{"compound": "substitutional La on an Hf site near the amorphous HfO2/amorphous InGaZn4O7 interface", "system": "0.8 Å into the amorphous HfO2 from interface 1, at a site bonded to 5 O", "method": "r2SCAN", "remark": "one site in one model; involves a charge at which the stack's own anions bond to each other; the same calculation in HSE06 missed its lab check", "transition level above valence band of amorphous InGaZn4O7 (+1/-1) [eV]": 0.81}
{"compound": "substitutional C on an O site near the amorphous Al2O3/amorphous InGaZn4O7 interface", "system": "6.6 Å into the amorphous InGaZn4O7 from interface 1", "method": "HISS", "remark": "one site in one model; the glass itself may hold the carrier; includes a wider rearrangement of the stack; the same calculation in HSE06 missed its lab check", "transition level above valence band of amorphous InGaZn4O7 (+2/-2) [eV]": 3.18}